With HSE06 ΔSCF on r²SCAN geometries, we obtain for an In atom (neighbours O at 2.05, 2.15, 2.17 and 2.24 Å; H at 1.92 Å; nearest metal In at 3.11 Å; 1.92 Å from the defect) at an O vacancy holding one H (charge -1; as H on metal; the missing O was bonded to 3 In; nearest metals In at 2.0 Å, In at 2.0 Å, In at 2.2 Å, In at 3.3 Å and In at 3.8 Å) in amorphous In-Zn oxide (In:Zn = 2:1) (remark: not checked against measurements; a learned potential made the glass; the structure isn't a minimum in HSE06; it may ionize in a larger cell; metals trap two of the electrons, and in HSE06 such forms are almost never as stable as charge +1; includes a lasting rearrangement of the glass; without the cell's charged background, about 0.2 eV higher per unit of positive charge) a core-level In 3d binding-energy shift (relative to its element's mean in the defect-free film) of 0.11 eV.
Calculations on zirconium impurity at the CSL Σ3 (112)[1-10] symmetric tilt boundary in face-centred cubic copper (most stable site, one solute atom per 0.63 nm²) with r2SCAN yield a shortest Zr-Cu distance from the solute of 2.59 Å, a Bader charge of the Zr solute of 1.62 e and a Voronoi volume of the Zr solute of 14.5 Å³.
With ωB97X-D3(BJ), we obtain for gaseous Co(O)H2⁻ (triplet, anion of: dihydridooxocobalt) (remark: a ground state's spin is unsure) a harmonic wavenumber (mode 1 of 6 in ascending order) of 310 cm-1, a harmonic wavenumber (mode 2 of 6 in ascending order) of 388 cm-1, a harmonic wavenumber (mode 3 of 6 in ascending order) of 521 cm-1, a harmonic wavenumber (mode 4 of 6 in ascending order) of 906 cm-1, a harmonic wavenumber (mode 5 of 6 in ascending order) of 1544 cm-1 and a harmonic wavenumber (mode 6 of 6 in ascending order) of 1918 cm-1.
Calculations on dichlorodimethylsilane adsorbed on bare Ru(0001) surface (1.01 nm² cell) with transition-state theory on optB88-vdW//r²SCAN+rVV10 (remark: not checked against measurements) yield a Arrhenius activation energy of molecular desorption (250 °C) of 0.63 eV, a log10 of the rate constant of molecular desorption in s⁻¹ (150 °C) of 8.7, a log10 of the rate constant of molecular desorption in s⁻¹ (250 °C) of 10.2, a log10 of the rate constant of molecular desorption in s⁻¹ (350 °C) of 11.2 and a log10 of the rate constant of molecular desorption in s⁻¹ (450 °C) of 11.8.
Calculations on the aqueous oxidation of the Ge-H bond of Ge(GeH3)2F-H (a cluster model of germanium) by peracetic acid (3 further explicit waters, etchant at 1 mol/L, multistep oxidation) with ωB97M-V/SMD//B3LYP-D4 (remark: this method missed its lab check; no saddle was found, so a constrained structure stands in for it) yield an electronic energy of the first transition state relative to the separated reactants (Ge-O forms) of -26.1 kJ/mol.
With r2SCAN, we obtain for tetragonal tungsten disilicide (space group No. 139) (remark: not checked against measurements) a bulk ballistic conductance per area at 300 K (along [110]) of 0.131 ×10¹⁵ S/m².
Calculations on a Cl atom (bonded to Ti of the surface) of reacted SiMe3Cl (split into C3H9Si (on Si and Ti) and Cl (on Ti)) on bare (001) surface of C54-TiSi2 (coverage 0.64 per nm²) with r²SCAN ΔSCF on r²SCAN+rVV10 geometries (remark: not checked against measurements; the thin slab distorts; the surface is metastable, as it has a lower form; other products may be lower) yield a core-level Cl 2p3/2 binding-energy shift (relative to Cl bonded to Si in gaseous SiMe3Cl, after adding the adsorbate-free surface's work function) of -3.40 eV, an initial-state part of the Cl 2p3/2 shift (relative to Cl bonded to Si in gaseous SiMe3Cl, after adding the adsorbate-free surface's work function) of -0.60 eV and a final-state (screening) part of the Cl 2p3/2 shift (relative to Cl bonded to Si in gaseous SiMe3Cl, after adding the adsorbate-free surface's work function) of -2.80 eV.
With HSE06 on r²SCAN geometries, we obtain for an O atom (bonded to 4 Zn; 2.98 Å from the defect) at interstitial H (charge +1; as a hydroxyl; nearest metals Zn at 2.3 Å, In at 2.5 Å, Zn at 2.7 Å, Zn at 2.7 Å and Zn at 2.8 Å) in a-InZnO (In:Zn = 1:3) (remark: such values missed their lab check; a learned potential made the glass; includes a lasting rearrangement of the glass) a quadrupole coupling C_Q of ¹⁷O of -1.91 MHz.
With scalar-relativistic MP2, we obtain for a single gas-phase pair of neutral O and Se atoms (lowest electronic state found, classical scattering by the repulsive part of the potential, by centre-of-mass energy) (remark: not checked against measurements) a momentum-transfer cross section (at 100 eV) of 2.49 Å², a momentum-transfer cross section (at 300 eV) of 1.50 Å², a momentum-transfer cross section (at 1000 eV) of 0.701 Å² and a momentum-transfer cross section (at 3000 eV) of 0.313 Å².
Calculations on tetragonal zirconium trialuminide (112) (space group No. 139) (outer planes as cut: AlZr/Al2/AlZr/Al2 at depths of 0.0/0.7/1.3/2.0 Å, axes: 4.0 × 4.0 × 17.3 Å) with RPBE//rev-vdW-DF2 (remark: not checked against measurements) yield a surface energy (at mid-range chemical potentials) of 1.56 J/m2.
With r²SCAN+rVV10, we obtain for the band of the rock of CH3 bonded to C (mixed with the rock of CH3 bonded to N; the highest in wavenumber of 3 such; 4 modes per cell) at the reacting site after the step O-H* + Hf(NEtMe)4 → O-Hf(NEtMe)3* + HNEtMe on Ge(100)-(2×1):H,OH (one of each per dimer, OH at the same end of every dimer in a row) (1.3 nm² cell) (remark: the product may have lower forms) a share of the named motion in the band of 38 %.
Calculations on Ti diffusing by the vacancy mechanism in tetragonal ditungsten nitride (space group No. 141) (on W's site, paired with a vacancy of W) with optB86b-vdW on r²SCAN geometries (remark: the same calculation in r2SCAN missed its lab check; may be off by 1 eV or more, as the host rearranges round the W vacancy; the host's order may not be its lowest) yield an activation energy of diffusion at a fixed vacancy concentration of 5.08 eV.
With r2SCAN, we obtain for an O atom (bonded to 2 Ga and 1 Zn; 3.87 Å from the defect) at interstitial H (charge -1; as a hydroxyl; nearest metals Zn at 2.5 Å, In at 2.7 Å, Ga at 2.8 Å, In at 2.8 Å and In at 3.0 Å) in amorphous InGaZnO_x (In/Ga/Zn molar ratio 1/3/2) (remark: not checked against measurements; a learned potential made the glass; metals trap two of the electrons, and in HSE06 such forms are almost never as stable as charge +1; includes a lasting rearrangement of the glass; without the cell's charged background, about 0.2 eV higher per unit of positive charge; with the core hole its sign may differ) an initial-state O 1s binding-energy shift (relative to its element's mean in the defect-free film) of 0.04 eV and an initial-state O 1s binding-energy shift (relative to the same atom without the defect) of 0.10 eV.
Calculations on the gas-phase dissociation MnMe(CO) → Mn(CO) + CH3 with PBE0-D3(BJ)//ωB97X-D3(BJ) (remark: not checked against measurements; a structure keeps a stray imaginary mode; a ligand is only loosely held, with no true bond) yield a bond dissociation energy at 0 K of 2.44 eV.
With r²SCAN+rVV10, we obtain for one Kr atom in amorphous hydrogenated silicon carbonitride (a-SiCN:H) containing 21 at.% hydrogen (Si46N32C26H28 model) (at one cell's lowest site, centred 2.54 Å from the nearest atom of the undisturbed glass, closest contact Kr to H 2.60 Å, at rest) (remark: the glass is a bond-switching model) a Bader charge of Kr of 0.00 e, a largest displacement of an atom of the glass of 0.07 Å and a strain energy of the glass of 0.01 eV.
With r2SCAN, we obtain for polar o-ZrO2 with 6.25% of the cations replaced by Sr and 3.12% of the O sites left vacant as compensation (stress-free, one quasi-random Zr30Sr2O62 cell, single domain, axis 1 the long one and 3 along the polarization as counted from fluorite) (remark: not checked against measurements) an elastic constant C11 of 319 GPa, an elastic constant C22 of 335 GPa, an elastic constant C33 of 343 GPa, an elastic constant C23 of 112 GPa, an elastic constant C13 of 100 GPa and an elastic constant C12 of 124 GPa.
With r2SCAN, we obtain for B2 ScZn (space group Pm-3m) (r2SCAN structure) a ballistic conductance per area (across the (001) plane) of 0.645 ×10¹⁵ S/m², a ballistic conductance per area (across the (110) plane) of 0.727 ×10¹⁵ S/m² and a ballistic conductance per area (across the (111) plane) of 0.741 ×10¹⁵ S/m².
With LDA, we obtain for monoclinic (P21/c) HfO2 with Sc on 12.5% of the cation sites and compensating vacancies on 3.12% of the O sites (clamped to the polar phase's (111) plane at +2% biaxial strain, in its own lowest orientation, one quasi-random Hf28Sc4O62 cell) (remark: not checked against measurements) a shortest edge of the pseudocubic cell of 4.897 Å, a middle edge of the pseudocubic cell of 5.042 Å and a longest edge of the pseudocubic cell of 5.259 Å.
With PBEsol + Boltzmann transport with a constant mean free path, we obtain for Ni2ZrAl (space group Fm-3m) (r2SCAN structure) (remark: the same calculation in r2SCAN missed its lab check; the lattice has imaginary phonons at 295 K in one or more functionals) an apparent carrier density from the size of the mean Hall coefficient at 295 K of 83.0 ×10²² cm⁻³ and a Hall mobility at 295 K per nm of mean free path of 0.0799 cm²/(V s).
With HSE06 ΔSCF on r²SCAN+rVV10 geometries, we obtain for an F atom (bonded to Si of the surface) of reacted BF3 (split into CH3BF2 (with CH3 from the slab, with no bond to the surface) and F (on Si)) on a-SiO2 with CH3 bonded to surface Si at 4.1 groups/nm² (coverage 0.69 per nm²) (remark: not checked against measurements; one small patch, and a learned potential made the glass; other products may be lower) a core-level F 1s binding-energy shift (relative to F bonded to B in gaseous BF3) of -3.20 eV.
With r²SCAN on r²SCAN+rVV10 geometries, we obtain for a Hf atom (in C7H11HfN; bonded to N and 5 C, and to 4 O of the surface) of the adsorbed product of the step O-H* + O-Hf(C5H5)(NMe2)2* → (O)2Hf(C5H5)(NMe2)* + HNMe2 (earlier: HfCp(NMe2)3 binds at O-H and loses NMe2 as HNMe2) on OH-terminated m-HfO2(-111) (terminal OH: 2.3 nm⁻², bridging OH: 2.3 nm⁻²) (coverage 0.76 per nm²) (remark: the product may have lower forms) a Bader charge of Hf (ground state) of 2.42 e, a Bader charge of Hf (with the core hole, counting its charge) of 2.44 e and an adsorbate's gain of Bader electrons with the core hole (which overstates the charge transfer) of 0.48.
Calculations on the reaction Al* + F* + HNMe2(g) → Al(NMe2)* + HF(g) at a top Al atom (originally bonded to 5 F) on α-AlF3(01-12) at its fivefold site (1.92 nm² cell) with HSE06-D3(BJ)//r²SCAN+rVV10 (remark: not checked against measurements; a state may be metastable) yield a reaction energy of the ligand's uptake of 1.22 eV.
Calculations on tetragonal Ni2La3B2N3 (space group No. 139) (r2SCAN structure) with HSE06 + Boltzmann transport with a constant relaxation time (remark: the same calculation in r2SCAN missed its lab check on Hall coefficients for a constant mean free path; so anisotropic that a polycrystal's value can lie far from the mean) yield an ordinary weak-field Hall coefficient at 295 K (negative if electron-like) (field along a) of -4.26 ×10⁻¹⁰ m³/C, an ordinary weak-field Hall coefficient at 295 K (negative if electron-like) (field along c) of -1.40 ×10⁻¹⁰ m³/C and an ordinary weak-field Hall coefficient at 295 K (negative if electron-like) (averaged over directions) of -3.31 ×10⁻¹⁰ m³/C.
Calculations on titanium-doped ZrO2 in the polar Pca2_1 phase, Ti on 6.25% of cation sites (stress-free, one quasi-random Zr30Ti2O64 cell) with r²SCAN+rVV10 yield a mean Bader charge of Ti of 2.35 e, a mean Bader charge of Zr of 2.69 e and a mean Bader charge of O of -1.33 e.